Calculated properties

- Mo(110) (clean surface), surface Mo atom (bonded to 10 Mo, and to N and Ti of the adsorbate; 0.2 Å above the adsorbate-free surface's top heavy atom) beside intact adsorbed Ti(NMe2)4, areal coverage of 0.89 per square nanometer: r2SCAN+rVV10 smallest bond length d(Mo–Mo) 2.68 angstrom, Mo-Mo bond length (max) 3.20 angstrom, length of the Mo-N bond to the adsorbed species 2.23 angstrom, length of the Mo-Ti bond to the adsorbed species 2.85 angstrom